r²SCAN predicts that PdGa2O3 (P21/m) (remark: the magnetic order is undecided) has a magnetic moment of 0.07 μB per atom. r2SCAN+rVV10 gives BrPb$_{2}$Sb (R$\bar{3}$m, No. 166) a magnetic moment of 0.00 μB per atom. HSE06+D3 predicts that NiO$_{8}$Te$_{3}$ (Ia$\bar{3}$, No. 206) has a magnetic moment of 0.00 μB per atom. r²SCAN predicts that Ti4Mn2InAl (P-4m2) has a magnetic moment of 0.00 μB per atom.